Compound & Symmetry & Case & Theory & Remark & WF [eV] \\
\hline
TiNbSe & P4/nmm, tetragonal & two-dimensional crystal, 1 monolayer & MS-B86bl & - & 4.1 \\
CrRh2 & I41/amd & (001) surface, 16.9 Å film & DFT-PBEsol & - & 4.9 \\
(11-20)-oriented Ti4AlC2S surface & P-6m2, hexagonal & slab thickness = 7.8 Å & DFT (LDA) & - & 3.6 \\
(001)-oriented AgSn4Sb5 surface & I4/mmm, tetragonal & slab thickness = 15.0 Å & DFT (LDA) & doubtful & 4.6 \\
(100)-oriented CaZn2Si2 surface & I4/mmm, tetragonal & slab thickness = 8.3 Å & vdW-DF3-opt2 & - & 3.9 \\
(010)-oriented Y2ZnSn surface & P2_1/m, monoclinic & slab thickness = 8.4 Å & DFT-PBEsol & - & 3.3 \\
(100)-oriented YNi2Sb2 surface & P4/nmm, tetragonal & slab thickness = 6.5 Å & DFT-HSE06 & - & 4.2 \\
(110)-oriented Y3ScAl4 surface & P4/mmm, tetragonal & slab thickness = 12.4 Å & r2SCAN+D3(BJ)-ATM & - & 3.5 \\
(100)-oriented La2Sc2Bi2P surface & I4/mmm, tetragonal & slab thickness = 12.1 Å & DFT-HSE06 & - & 3.1 \\
(100)-oriented TiIn surface & Pmma, orthorhombic & slab thickness = 9.7 Å & DFT-HSE06 & - & 4.2 \\
(010)-oriented Pd5CuGa6 surface & Cmmm, orthorhombic & slab thickness = 13.0 Å & HISS & - & 4.9 \\
(10-10)-oriented Sc4RhCu2Ga surface & R-3m, rhombohedral & slab thickness = 4.0 Å & BLYP & - & 2.3 \\